RPBE on rescaled PBEsol geometries run on copper in Fm-3m, H adatom on the (100) surface, unreconstructed, with the step along [011], on the vicinal (9 -1 1) surface with terraces 11.4 Å wide, one H per 7.6 Å of step, with H at the step, bonded to 2 Cu of the step's edge and 1 Cu of the step's foot (remark: not checked against measurements) finished: ΔE vs. lowest-energy terrace site = -0.08 eV
r2SCAN+rVV10 on rescaled PBEsol geometries run on Ru in P63/mmc, adsorbed atomic Cl on the (0001) surface, unreconstructed, with the A step (close-packed, with a square microfacet), on the vicinal (01-19) surface with terraces 10.5 Å wide on average, between A and B steps in turn, one Cl per 8.1 Å of step, with Cl in the terrace's middle, in an hcp hollow, bonded to 3 Ru of the terrace (remark: not checked against measurements) finished: ΔE vs. lowest-energy terrace site = 0.08 eV